At the r2SCAN level, ScZr₂Cu₃Al₃ [Amm2] shows a ΔH_f of -0.49 eV atom⁻¹. At the r2SCAN+SOC level, HfTaSnS₆ [Cm] (remark: doubtful: it includes the strain energy of another functional's geometry) shows a ΔH_f of -1.13 eV atom⁻¹. At the PBEsol level, Cd₃ZnS₂Te₂ [Pmm2] shows a ΔH_f of -0.48 eV atom⁻¹. At the optB88-vdW level, tantalum(IV) telluride [Pa3̄] shows a ΔH_f of 0.06 eV atom⁻¹. At the PBEsol level, Pd₅Ag₂Sb [I4/mmm] shows a ΔH_f of -0.25 eV atom⁻¹. At the MACE-MPA-0 (machine-learned potential) level, CoPdSi₂ [Pmc2₁] shows a ΔH_f of -0.55 eV atom⁻¹. According to PBEsol, ZnHg₄STe₄ [Imm2] has a ΔH_f of -0.20 eV atom⁻¹. According to r2SCAN-L, BaAlBr₆ [Fm3̄m] has a ΔH_f of -1.41 eV atom⁻¹. According to HSE06, NbAuAl [P63/mmc] has a ΔH_f of -0.33 eV atom⁻¹. At the RPA@r2SCAN level, Ti₅Ru₃ [P4/mmm] shows a ΔH_f of -0.56 eV atom⁻¹. At the r2SCAN level, Co₅Si [P6̄2m] (remark: doubtful: it includes the strain energy of another functional's geometry) shows a ΔH_f of -0.10 eV atom⁻¹. At the TM level, Cu2FeAl [Fm-3m] (remark: not the ground state) shows a ΔH_f of -0.02 eV atom⁻¹.